Simulation summary

[one-shot HSE06 on r2SCAN+rVV10 orbitals and geometries] freestanding HfO2 membrane with (101) faces and 6 cation layers, derived from the tetragonal P42/nmc polymorph, indexed on a 3.6 × 3.6 × 5.2 Å cell, with 2 H2O taken up on each face, doped with 2 Al for Hf and 1 O vacancy per 45 Å² cell, dopants in the outermost cation layer at the face with the lower vacuum level before doping (remark: the same calculation in r2SCAN+rVV10 missed its lab check; includes the doped film's leaving its phase): energy of segregation from the centre of the film (negative if exothermic) = -0.598 eV per Al